- monoclinic HfO2, In at the Hf position (InHf), Q = +1, S = 1, ~C1: PBEsol on HSE06 geometries (remark: a lower, rearranged state exists) net unpaired spin on all hafnium atoms combined -0.06 electrons, net unpaired spin on all indium atoms combined 0.00 electrons, net unpaired spin on all oxygen atoms combined 2.06 electrons